1. rhombohedral Al4HfZrC5 (aluminum hafnium zirconium carbide) in R3m, #160, V_Al[0] center (site 1 of 4), 33-atom cell: DFT (PBEsol) density of electronic states g(E) within roughly 0.4 eV on either side of the Fermi level 0.273 states/eV per atom
2. B2 AlIr: rev-vdW-DF2 (remark: doubtful) density of electronic states g(E) within roughly 0.4 eV on either side of the Fermi level 0.255 states/eV per atom
3. trigonal PtAuSn2 intermetallic in P-3m1, #164, Ga_Sn center, 1 in 18: DFT (r2SCAN) density of electronic states g(E) within roughly 0.4 eV on either side of the Fermi level 0.390 states/eV per atom
4. monoclinic Ni3PtSi4 (nickel platinum silicide) in Pm, #6, Co_Ni center (site 2 of 3), 1 in 12: DFT-LDA density of electronic states g(E) within roughly 0.4 eV on either side of the Fermi level 0.289 states/eV per atom
5. hexagonal ZrMoS4 (zirconium molybdenum sulfide) in P-6m2, #187, Nb_Mo center, 25% Nb: GFN1-xTB (tight binding) (remark: doubtful: it relaxed to a cell whose proportions differ from the given one's by over 8%) density of electronic states g(E) within roughly 0.4 eV on either side of the Fermi level 0.486 states/eV per atom
6. IrPt3 in Pm-3m: DFT (PBEsol) density of electronic states g(E) within roughly 0.4 eV on either side of the Fermi level 1.488 states/eV per atom
7. tetragonal Co4HfZrSi4 (cobalt hafnium zirconium silicide) in P4/mmm, #123, Ge_Si center (site 2 of 2), 25% Ge: DFT (PBEsol) density of electronic states g(E) within roughly 0.4 eV on either side of the Fermi level 0.597 states/eV per atom
8. trigonal NbWSe2Te2 in P3m1, #156, Ta_Nb center, 1 in 4: PBE+D3(BJ) density of electronic states g(E) within roughly 0.4 eV on either side of the Fermi level 0.446 states/eV per atom
9. CuPt-ordered GaAs0.5Sb0.5 in R3m, #160, P_As center, 1 in 7: DFT (PBEsol) (remark: doubtful) density of electronic states g(E) within roughly 0.4 eV on either side of the Fermi level 0.043 states/eV per atom
10. triclinic ZnInAl3 intermetallic in P-1, #2: DFT (PBEsol) density of electronic states g(E) within roughly 0.4 eV on either side of the Fermi level 0.394 states/eV per atom
11. Ta2PdS6 in C2/m, neutral Pd-on-S antisite (site 3 of 3), 27-atom cell: rev-vdW-DF2 density of electronic states g(E) within roughly 0.4 eV on either side of the Fermi level 0.151 states/eV per atom
12. rock-salt yttrium antimonide in Fm-3m, #225: rSCAN density of electronic states g(E) within roughly 0.4 eV on either side of the Fermi level 0.116 states/eV per atom
13. NbTeSe, two-dimensional crystal: DFT-LDA (remark: doubtful) density of electronic states g(E) within roughly 0.4 eV on either side of the Fermi level 0.642 states/eV per atom
14. LiPd7 in Fm-3m, neutral Li vacancy, 32-atom cell: DFT (PBEsol) (remark: doubtful) density of electronic states g(E) within roughly 0.4 eV on either side of the Fermi level 1.204 states/eV per atom
15. orthorhombic CoNi3Si8 (cobalt nickel silicide) in Cmmm, #65, V_Si[0] center (next to 2 Co, 2 Ni and 6 Si), 24-atom cell: DFT (r2SCAN) density of electronic states g(E) within roughly 0.4 eV on either side of the Fermi level 0.256 states/eV per atom
16. hexagonal BiTaS4 (bismuth tantalum sulfide) in P-6m2, #187, Pb_Bi center, 1 in 4: optB88-vdW density of electronic states g(E) within roughly 0.4 eV on either side of the Fermi level 0.633 states/eV per atom
17. cubic Zr3ScN4 (zirconium scandium nitride) in Pm-3m, #221: RPBE density of electronic states g(E) within roughly 0.4 eV on either side of the Fermi level 0.299 states/eV per atom
18. TaMo2SnSe4S4 in P3m1: DFT-LDA density of electronic states g(E) within roughly 0.4 eV on either side of the Fermi level 0.322 states/eV per atom, energy relative to the composition-weighted average of TaMo2SnS8 and TaMo2SnSe8 in their P-6m2 forms 2.278 meV/atom
19. monoclinic CuHfZr intermetallic in C2/m, #12: DFT (r2SCAN) density of electronic states g(E) within roughly 0.4 eV on either side of the Fermi level 0.911 states/eV per atom
20. trigonal SnTiS3Te in P3m1, #156, Sb_Te center, 1 in 4: DFT (r2SCAN) density of electronic states g(E) within roughly 0.4 eV on either side of the Fermi level 0.202 states/eV per atom
21. rock-salt ZrC in Fm-3m, neutral Zr vacancy, 32-atom cell: DFT (PBE) density of electronic states g(E) within roughly 0.4 eV on either side of the Fermi level 0.269 states/eV per atom
22. orthorhombic PdSeS in Pca21, #29: DFT-LDA (remark: doubtful) density of electronic states g(E) within roughly 0.4 eV on either side of the Fermi level 0.201 states/eV per atom
23. Sn3Ge5 in Pmc21: PBE+SOC density of electronic states g(E) within roughly 0.4 eV on either side of the Fermi level 0.079 states/eV per atom
24. hexagonal close-packed yttrium, La_Y center, 1 in 36: revTPSS density of electronic states g(E) within roughly 0.4 eV on either side of the Fermi level 1.660 states/eV per atom
25. trigonal Sn3Si3CGe5 in P3m1, #156, Sb_Ge center (site 3 of 5), 1 in 15: DFT (PBEsol) density of electronic states g(E) within roughly 0.4 eV on either side of the Fermi level 0.178 states/eV per atom
26. trigonal Mn2ZnTe3 (manganese zinc telluride) in P-3m1, #164, Mn_Te[0] center (next to 3 Mn and 3 Zn), 24-atom cell: DFT (PBEsol) density of electronic states g(E) within roughly 0.4 eV on either side of the Fermi level 0.632 states/eV per atom, spin polarisation in the vicinity of the Fermi level -16.70 %, total spin magnetic moment of the cell 32.81 Bohr magnetons, maximum spin magnetic moment on a single atom 3.806 Bohr magnetons
27. full-Heusler Ni2MnSb: DFT (r2SCAN) density of electronic states g(E) within roughly 0.4 eV on either side of the Fermi level 0.477 states/eV per atom, spin polarisation in the vicinity of the Fermi level -12.07 %, maximum spin magnetic moment on a single atom 3.809 Bohr magnetons
28. cubic dititanium carbide, C_i[0] center, 24-atom cell: DFT-LDA density of electronic states g(E) within roughly 0.4 eV on either side of the Fermi level 0.516 states/eV per atom
29. trigonal In2GaSb3 (indium gallium antimonide) in P3m1, #156: vdW-DF-C09 (remark: doubtful) density of electronic states g(E) within roughly 0.4 eV on either side of the Fermi level 0.046 states/eV per atom
30. Pt7Au in Fm-3m, Pd substituting for Pt (next to 2 Au and 10 Pt), 14.3% Pd: DFT (PBEsol) (remark: doubtful) density of electronic states g(E) within roughly 0.4 eV on either side of the Fermi level 1.309 states/eV per atom
31. trigonal La2MgIn9 intermetallic in P-3m1, #164, Mg_In[0] center (next to 8 In, 3 La and 1 Mg), 36-atom cell: DFT (r2SCAN) density of electronic states g(E) within roughly 0.4 eV on either side of the Fermi level 0.466 states/eV per atom
32. Co2NiSi6 in C2/m: optB88-vdW density of electronic states g(E) within roughly 0.4 eV on either side of the Fermi level 0.238 states/eV per atom